When the (110) face of Mg-La-Cu-Zn compound MgLaCuZn [F-43m, no. 216] (9.7 Å film) is calculated with vdW-DF (remark: doubtful: it includes the strain energy of another functional's geometry), the surface formation energy is 1.08 J m-2.
When the (111) face of L12 Pt3In (11.5 Å film) is calculated with PET-MAD-S 1.6 (machine-learned potential), the surface formation energy is 1.40 J m-2.
We ran PET-OMAD-S (machine-learned potential) on the (100) face of V-Rh compound VRh8 [I4/mmm, no. 139] (8.0 Å film) and found that its surface formation energy is 2.68 J m-2.
We ran BEEF-vdW on the (11-20) surface of CsCO3 [R-3c] (11.9 Å film) (remark: doubtful: it includes the strain energy of another functional's geometry) and found that its surface formation energy is 0.21 J m-2.
We ran LDA on the (110) face of Cs2SiH6 [Fm-3m, no. 225] (5.9 Å film) (remark: doubtful: it includes the strain energy of another functional's geometry) and found that its surface formation energy is 0.34 J m-2.
When the (010) face of Ni-Cu compound Ni3Cu7 [C2/m, no. 12] (3.5 Å film) is calculated with EAM (force field), the surface formation energy is 2.50 J m-2.
When the (110) face of Rh-Pt compound Rh3Pt [P4/mmm, no. 123] (5.7 Å film) is calculated with PET-OMat-S (machine-learned potential), the surface formation energy is 2.33 J m-2.
When the (100) face of francium potassium chromium oxide (FrK2CrO4) [I-42m, no. 121] (6.4 Å film) is calculated with PBEsol, the surface formation energy is 0.27 J m-2.
We ran WC on the (010) surface of FeSbSe [P21/c] (12.1 Å film) (remark: doubtful: it includes the strain energy of another functional's geometry) and found that its surface formation energy is 1.20 J m-2.
When the (100) face of Pd-Au-Al compound PdAu2Al6 [Immm, no. 71] (4.2 Å film) is calculated with PBEsol, the surface formation energy is 1.32 J m-2.
We ran HISS on the (100) surface of SrAg2Te2 [I4/mmm] (8.4 Å film) (remark: doubtful: it includes the strain energy of another functional's geometry) and found that its surface formation energy is 0.54 J m-2.
We ran vdW-DF3-opt2 on the (110) face of Ti-Sn compound Ti3Sn [Cmcm, no. 63] (15.0 Å film) (remark: doubtful: it includes the strain energy of another functional's geometry) and found that its surface formation energy is 1.76 J m-2.
We ran MACE-MPA-0 (machine-learned potential) on the (11-20) face of hafnium titanium nickel silicide (HfTiNi2Si2) [R3m, no. 160] (6.0 Å film) and found that its surface formation energy is 2.04 J m-2.
We ran LDA on the (001) face of V-Ir-Al compound VIr2Al8 [Immm, no. 71] (11.1 Å film) (remark: doubtful: it includes the strain energy of another functional's geometry) and found that its surface formation energy is 2.34 J m-2.
We ran AM05 on the (100) face of Ni-Cu-Al compound NiCu2Al [I4/mmm, no. 139] (7.0 Å film) (remark: doubtful: it includes the strain energy of another functional's geometry) and found that its surface formation energy is 2.31 J m-2.
We ran HSE06 on the (10-10) surface of In5Sn [R32] (9.9 Å film) (remark: doubtful: it includes the strain energy of another functional's geometry) and found that its surface formation energy is 0.31 J m-2.
When the (11-20) surface of Ga4NP3 [P3m1] (3.7 Å film) is calculated with PBEsol, the surface formation energy is 0.45 J m-2.
We ran PBEsol on the (010) face of Sr2ZnNAs [P21/m, no. 11] (8.0 Å film) and found that its surface formation energy is 1.01 J m-2.
When the (110) face of La-Pt-Al compound LaPt3Al2 [Cmcm, no. 63] (19.0 Å film) is calculated with r2SCAN, the surface formation energy is 1.57 J m-2.
We ran PBEsol on the (100) face of nickel hafnium germanide (Ni2HfGe2) [I4/mmm, no. 139] (7.6 Å film) and found that its surface formation energy is 2.06 J m-2.
When the (010) surface of Mg2Ir3Zn3 [Amm2] (17.8 Å film) is calculated with r2SCAN, the surface formation energy is 1.57 J m-2.
We ran PBEsol on the (001) face of zirconium titanium vanadium nitride (ZrTi2V2N5) [I4/mmm, no. 139] (10.6 Å film) and found that its surface formation energy is 1.33 J m-2.
We ran HSE06 on the (101) face of Ti-Ru-Al compound Ti4Ru5Al [P4/mmm, no. 123] (8.9 Å film) (remark: doubtful: it includes the strain energy of another functional's geometry) and found that its surface formation energy is 3.22 J m-2.
When the (100) face of Nb-Au compound Nb8Au [I4/mmm, no. 139] (14.5 Å film) is calculated with PET-MAD-S 1.6 (machine-learned potential), the surface formation energy is 2.84 J m-2.